Simulation summary

We ran HSE06 on HfZrAl in P63/mmc and found that its elastic constant C33 is 202.7 GPa, its elastic constant C44 is 72.25 GPa, its highest zone-centre vibration of the computed cell is 301.8 cm⁻¹, its energy of mixing from Zr2Al and Hf2Al in the P63/mmc structure is 9.452 meV/atom, its Poisson's ratio (Hill average) is 0.264 and its longitudinal speed of sound in a polycrystal is 4.929 km/s.
We ran MACE-MPA-0 (machine-learned potential) on monoclinic CdMg6O8Zn in #12 and found that its energy of formation is -2.4 eV per atom.
We ran HSE06 on orthorhombic germania (010) in #33 (thickness t = 14.3 Å) and found that its computed band gap is 4.0 eV. In experiments on bulk GeO2 (rutile, P42/mnm), the band gap is 4.68 eV.
We ran r2SCAN+rVV10 on the (010) surface of Ba2SnGe in Amm2 (10.3 Å film) (remark: doubtful: it includes the strain energy of another functional's geometry) and found that its surface energy is 0.9 J/m².
We ran r2SCAN+rVV10 on a neutral Li interstitial defect in cotunnite-type manganese difluoride (Mn-rich limit, 24-atom supercell) (remark: not the ground state) and found that its defect formation energy is 1.7 eV.
We ran HSE06 on monoclinic As5Be8PRb2 in #10 (remark: doubtful: it includes the strain energy of another functional's geometry) and found that its energy of mixing from RbBe4P3 and RbBe4As3 in the R-3m structure is 5.217 meV/atom.
We ran r²SCAN on cubic CoCuInSc in #216 (remark: doubtful: it includes the strain energy of another functional's geometry) and found that its energy of formation is -0.3 eV per atom.
When the (101) surface of WRh in P4/mmm (11.2 Å film) is calculated with r²SCAN, the work function is 5.2 eV.
When trigonal CoNi2Pd in #156 is calculated with PBEsol, the longitudinal speed of sound in a polycrystal is 5.732 km/s, the transverse speed of sound in a polycrystal is 2.883 km/s and the elastic Debye temperature is 424.5 K.
We ran PBEsol on hexagonal Al6NiZn2 (10-10) in #189 (thickness t = 17.9 Å) and found that its work function is 4.5 eV.
We ran TM on Al substituting for Ga in hexagonal InGaO3 in P63/mmc (25% Al) and found that its computed widest gap near the Fermi level is 1.748 eV and its computed gap between filled and empty levels is 1.748 eV. When undoped InGaO3 (β-Ga2O3 type, C2/m) is measured, the band gap is 3.3 eV (approximate).
When Fe incorporated on the Pd sublattice in A15 PdV3 (x_Fe = 12.5%) is calculated with r²SCAN, the density of states within about 0.4 eV of the Fermi level is 1.189 states/eV per atom.
We ran HSE06 on N substituting for C (next to 1 Si and 3 W) in NbWSi2C4 in P3m1 (1 in 16) and found that its density of states within about 0.4 eV of the Fermi level is 0.188 states/eV per atom.
We ran rVV10 on a nanosheet of monoclinic SnTe8TiZr2 in #10 (2L) and found that its cleavage energy is 0.5 J/m².
We ran HSE06 on the (110) surface of Sr2PdAg in P4/mmm (7.9 Å film) and found that its computed band gap is 0.0 eV.
When Cr incorporated on the vanadium sublattice in trigonal Pt2S6V in #164 (1-in-4 replacement) is calculated with r2SCAN+rVV10, the density of states within about 0.4 eV of the Fermi level is 0.269 states/eV per atom, the spin polarisation near the Fermi level is 65.35 %, the net spin moment of the cell is 5.562 μB and the largest spin moment on one atom is 2.825 μB.